Calculated properties

According to HSE06, Y2TeS (P63/mmc, hexagonal) has a mean density of states in a window of roughly ±0.2 eV centred on E_F of 0.213 states/eV per atom.
According to PBEsol, the (110) surface of Sc3NiZn2 (P4/mmm) (6.8 Å film) has a mean density of states in a window of roughly ±0.2 eV centred on E_F of 1.058 states/eV per atom.
At the PBEsol level, the (111) surface of Ba2Sr6Au (Fm-3m) (7.0 Å film) (remark: doubtful) shows a mean density of states in a window of roughly ±0.2 eV centred on E_F of 1.141 states/eV per atom.
At the r2SCAN level, the (101) surface of NiCu4Al5 (P4/mmm, tetragonal) (5.8 Å film) (remark: doubtful) shows a mean density of states in a window of roughly ±0.2 eV centred on E_F of 0.406 states/eV per atom.
According to r2SCAN+rVV10, the (110) surface of MoRh5Ga4 (P4/mmm) (8.1 Å film) has a mean density of states in a window of roughly ±0.2 eV centred on E_F of 0.597 states/eV per atom.
According to PBEsol, a slab cut parallel to the (010) plane of BaSi2 (about 8 Å thick) has a mean density of states in a window of roughly ±0.2 eV centred on E_F of 0.435 states/eV per atom.
At the r2SCAN+D3(BJ)-ATM level, the (001) surface of Ba8Au2P (C2/m, monoclinic) (14.8 Å film) shows a mean density of states in a window of roughly ±0.2 eV centred on E_F of 1.125 states/eV per atom.
According to MS0, a (10-10) film of Mg3La3PdIn2 (about 13 Å thick (on the ordered crystal's own axes)) has a mean density of states in a window of roughly ±0.2 eV centred on E_F of 1.064 states/eV per atom.
At the SG4 level, the (10-10) surface of La3Rh2AgIn3 (P-62m, hexagonal) (19.6 Å film) shows a mean density of states in a window of roughly ±0.2 eV centred on E_F of 0.683 states/eV per atom.
At the LDA level, the (110) surface of V3Mn (Fm-3m, cubic) (8.2 Å film) shows a mean density of states in a window of roughly ±0.2 eV centred on E_F of 1.151 states/eV per atom.
At the r2SCAN level, the (10-10) surface of GdPdIn (P-62m, hexagonal) (6.6 Å film) shows a mean density of states in a window of roughly ±0.2 eV centred on E_F of 0.696 states/eV per atom, a spin polarisation in the vicinity of the Fermi level of 27.36 % and a maximum local spin moment of 7.319 μB.
According to r2SCAN, a (110) film of TaNbCrRu (about 11 Å thick, with Ti for the outermost Cr) has a mean density of states in a window of roughly ±0.2 eV centred on E_F of 0.790 states/eV per atom.
According to HSE06, the (100) surface of BaGa4 (I4/mmm, tetragonal) (6.8 Å film) has a mean density of states in a window of roughly ±0.2 eV centred on E_F of 0.455 states/eV per atom.
According to optB88-vdW, a sheet of ZrSeTe (P21/m) (2 layers) has a mean density of states in a window of roughly ±0.2 eV centred on E_F of 0.147 states/eV per atom.
According to WC, the (110) surface of Zr4NO (I41md) (5.4 Å film) has a mean density of states in a window of roughly ±0.2 eV centred on E_F of 1.313 states/eV per atom.
According to r2SCAN, a (010) film of SrRuSi2 (about 8 Å thick (on the ordered crystal's own axes), with Co for the outermost Ru) has a mean density of states in a window of roughly ±0.2 eV centred on E_F of 0.514 states/eV per atom.
At the vdW-DF level, Rh5Pd (P4/mmm, tetragonal) shows a mean density of states in a window of roughly ±0.2 eV centred on E_F of 1.531 states/eV per atom.
According to r2SCAN, the (110) surface of Ti5Ru3 (P4/mmm, tetragonal) (8.6 Å film) has a mean density of states in a window of roughly ±0.2 eV centred on E_F of 0.667 states/eV per atom.
According to PBEsol, the (11-20) surface of Sc4IrCoNi2 (R-3m, rhombohedral) (4.4 Å film) has a mean density of states in a window of roughly ±0.2 eV centred on E_F of 0.765 states/eV per atom.
According to r2SCAN+rVV10, the (101) surface of La2Sc4Ge3O2 (I4/mmm, tetragonal) (4.2 Å film) has a mean density of states in a window of roughly ±0.2 eV centred on E_F of 0.811 states/eV per atom.
At the r2SCAN level, the (10-10) surface of La2Rh3Ge (P63/mmc, hexagonal) (9.7 Å film) shows a mean density of states in a window of roughly ±0.2 eV centred on E_F of 0.664 states/eV per atom.
At the PBEsol+SOC level, the (100) surface of Pu2Ni2In (P4/mbm) (3.5 Å film) (remark: not the ground state) shows a mean density of states in a window of roughly ±0.2 eV centred on E_F of 3.221 states/eV per atom, a maximum local spin moment of 4.950 μB and a highest atom-resolved orbital moment m_L in absolute value of 2.929 μB.
At the PBEsol level, the (100) surface of MoAlSb (I4mm, tetragonal) (5.2 Å film) shows a mean density of states in a window of roughly ±0.2 eV centred on E_F of 0.893 states/eV per atom.
According to BLYP, the (10-10) surface of D019 WIr3 (19.0 Å film) (remark: doubtful) has a mean density of states in a window of roughly ±0.2 eV centred on E_F of 0.681 states/eV per atom.